| Crystal | System | Method | Remark | Adsorbate-induced vacuum level shift relative to the adsorbate-free surface [eV] |
|---|---|---|---|---|
| surface-hydroxylated m-HfO2(-111) (2.3 OH_t and 2.3 OH_br per nm²) | intact adsorbed GaMe3, adsorbate coverage of 0.76 per nm² | r2SCAN on r2SCAN+rVV10 geometries | - | 0.19 |
| amorphous Al2O3 with 7.2 OH per nm² | intact adsorbed PhSH, coverage 0.90 per nm² | r2SCAN on r2SCAN+rVV10 geometries | one small patch, and a learned potential made the glass; the surface is metastable, as it has a lower form | -0.40 |
| clean (100) surface of silicon with p(2×2) ordering of buckled dimers | reacted SF4 (split into FS (on Si) and 3 × F (on Si)), adsorbate coverage of 0.85 per nm² | r2SCAN on r2SCAN+rVV10 geometries | other products may be lower | 0.73 |
| amorphous SiO2 bearing 4.1 OH groups per square nanometer | intact adsorbed ZrCl4, adsorbate coverage of 0.69 per nm² | r2SCAN on r2SCAN+rVV10 geometries | one small patch, and a learned potential made the glass; the surface is metastable, as it has a lower form | 0.74 |
| clean β-Si3N4(0001) surface | reacted InMe3 (split into In (on N) and 3 × CH3 (on Si)), adsorbate coverage of 0.67 per nm² | r2SCAN on r2SCAN+rVV10 geometries | the surface is metastable, as it has a lower form; other products may be lower | -0.54 |